Computed values

[r2SCAN meta-GGA] Ga3Hf2W [R-3m]: density = 12.20 g/cm³, mean distance to the nearest neighbour = 2.757 Å, lattice constant a = 5.227 Å, lattice constant c = 12.95 Å, mean distance from Ga to its 6 nearest neighbours = 2.620 Å
[r2SCAN meta-GGA] Ag3AlGa2S6 [I-4]: density = 4.416 g/cm³, mean distance to the nearest neighbour = 2.342 Å, lattice constant a = 5.743 Å, lattice constant c = 31.12 Å, mean distance from S to its 4 nearest neighbours = 2.417 Å
[r2SCAN meta-GGA] MoMn2Si [C2/m]: density = 8.186 g/cm³, mean distance to the nearest neighbour = 2.489 Å, mean distance from Mo to its 8 nearest neighbours = 2.489 Å
[r2SCAN meta-GGA] GaS [I4/mcm]: density = 3.992 g/cm³, mean distance to the nearest neighbour = 2.471 Å, lattice constant a = 7.513 Å, lattice constant c = 6.000 Å, mean distance from Ga to its 4 nearest neighbours = 2.694 Å; vs expt.: GaS (P63/mmc): density 3.86 g/cm³ (298 K)
[DFT (PBEsol)] B3CCo2Gd2 [P1]: density = 7.651 g/cm³, mean distance to the nearest neighbour = 1.928 Å, lattice constant a = 3.760 Å, lattice constant b = 3.813 Å, lattice constant c = 7.317 Å, mean distance from C to its nearest neighbour = 1.508 Å
[DFT (PBEsol)] Co4FePd4Pt [Pmm2]: density = 11.81 g/cm³, mean distance to the nearest neighbour = 2.613 Å, lattice constant a = 2.638 Å, lattice constant b = 3.681 Å, lattice constant c = 13.21 Å, mean distance from Pt to its 12 nearest neighbours = 2.623 Å
[HSE06 hybrid DFT] Cd2SiGeP4 [I-4]: density = 4.275 g/cm³, mean distance to the nearest neighbour = 2.341 Å, lattice constant a = 5.725 Å, lattice constant c = 10.65 Å, mean distance from Si to its 4 nearest neighbours = 2.252 Å, mean distance from Ge to its 4 nearest neighbours = 2.332 Å
[rVV10] FeNb2S5Te [Cm]: density = 4.655 g/cm³, mean distance to the nearest neighbour = 2.412 Å, lattice constant a = 12.67 Å, lattice constant b = 3.332 Å, lattice constant c = 10.01 Å, β of the conventional cell = 116.6 °
[r2SCAN meta-GGA] Sr4Al3Ga3 [Amm2]: density = 3.650 g/cm³, mean distance to the nearest neighbour = 2.892 Å, lattice constant a = 4.394 Å, lattice constant b = 4.843 Å, lattice constant c = 27.39 Å, mean distance from Ga to its 2 nearest neighbours = 2.530 Å
[r2SCAN meta-GGA] Y2ScIrGa3SnGe [Pm]: density = 7.553 g/cm³, mean distance to the nearest neighbour = 2.724 Å, lattice constant a = 6.977 Å, lattice constant b = 4.197 Å, lattice constant c = 6.982 Å, β of the conventional cell = 118.7 °
[r2SCAN meta-GGA] Al2Ni3Ru2Si3 [Amm2]: density = 7.281 g/cm³, mean distance to the nearest neighbour = 2.448 Å, lattice constant a = 2.920 Å, lattice constant b = 4.017 Å, lattice constant c = 20.08 Å, mean distance from Al to its 14 nearest neighbours = 2.652 Å
[r2SCAN meta-GGA] C4Cu4Lu3Y [I-42m]: density = 8.437 g/cm³, mean distance to the nearest neighbour = 2.059 Å, lattice constant a = 5.253 Å, lattice constant c = 13.07 Å, mean distance from Y to its 4 nearest neighbours = 2.511 Å, mean distance from Lu to its 4 nearest neighbours = 2.461 Å